Calculated properties

wurtzite gallium mononitride, complex of Mn replacing Ga and a Ga vacancy, charge +1, spin 2, about C1 symmetry, nucleus: Mn with 4 N at 1.68 to 1.86 Å, part of the defect and with the most spin by HSE06 (remark: transition-metal guests' couplings missed their lab check; a state with opposed spins is lower; the ground state is unsure; the orbital term is left out, and may be large) -> principal ⁵⁵Mn hyperfine value (smallest in size) -9.51 MHz, principal ⁵⁵Mn hyperfine value (middle in size) -32.9 MHz, principal ⁵⁵Mn hyperfine value (largest in size) -76.3 MHz, core-polarization part of the isotropic ⁵⁵Mn hyperfine coupling -134 MHz